Calculated properties

compound & symmetry & system & method & interstitial hydrogen binding energy [eV] & lattice volume expansion due to a single hydrogen interstitial [Å^3] & change in total cell magnetisation on addition of one hydrogen atom [μ_B] \\
\hline
titanium disilicide & No. 65 & H interstitial defect (H(i)) & r2SCAN & -0.89 & 3.2 & 0.00 \\
Sc8RuPd5CuAu & P4/nmm & interstitial H & r2SCAN & 1.14 & 0.7 & -0.78 \\